CsKSnSeS$_2$ (C2/m) was studied in r2SCAN+rVV10, where its volume equals 33.4 Å³/atom.